Computed values

compound; space group; theory; remark; formation energy [eV/atom]
HfMoN2Zr; R3m, rhombohedral; DFT-PBEsol; -; -1.3
HfPt2Se8Sn; P2/m, monoclinic; vdW-DF-cx; -; -0.6
Ag3Al2Zn3; P-62m, hexagonal; PET-OMAD-S (machine-learned potential); -; 0.0
Al3As2GaSb2; Cm, monoclinic; DFT-HSE06; -; -0.4
YIn2Al; P4/mmm; SCAN; doubtful: it includes the strain energy of another functional's geometry; -0.5
LaCuAu2; I4/mmm; PET-OMat-S (machine-learned potential); -; -0.5
YZrNi4Ga2; P-6m2; DFT-PBEsol; -; -0.6
Al2As3In2N; P3m1, trigonal; DFT-PBEsol; -; -0.1
CdHgSe3Zn; Cc, monoclinic; DFT-HSE06; -; -0.6
Z phase (CrNTa); -; OFR2; -; -0.9
AsBaLuO6Sr; F-43m, cubic; DFT-r2SCAN; -; -2.8
CO2Ti6; P-31m, trigonal; DFT-PBEsol; -; -1.5
GePRh2Sr; I4mm, tetragonal; BEEF-vdW; doubtful: it relaxed to a cell whose proportions differ from the given one's by over 8%; -0.8
CaPt2SrZn; Imm2, orthorhombic; DFT-PBEsol; -; -0.8
AuMg2Rh; P4/mmm, tetragonal; PET-OMAD-S (machine-learned potential); -; -0.5
CoNi3Te8; R-3; DFT-PBEsol; -; -0.2
RaZrO3; Pm-3m; DFT-HSE06; doubtful: it includes the strain energy of another functional's geometry; -3.3
AsSbSe2Te; Cm, monoclinic; r2SCAN+rVV10; doubtful: it includes the strain energy of another functional's geometry; -0.1
S3Se2Sn4Sr; Immm, orthorhombic; r2SCAN+rVV10+SOC; -; -0.8
SSe3Sn2Zn2; R3m, rhombohedral; DFT-PBEsol; -; -0.4
Ge4MoTi; C2/m, monoclinic; r2SCAN+SOC; -; -0.2
NSY2; R3m, rhombohedral; PET-OMat-S (machine-learned potential); -; -1.8
IrRu3Si3Zr2; Amm2, orthorhombic; DFT-r2SCAN; -; -0.9
In4NAs2Sb; I-4; SevenNet-l3i5+D3(BJ) (machine-learned potential); -; 0.0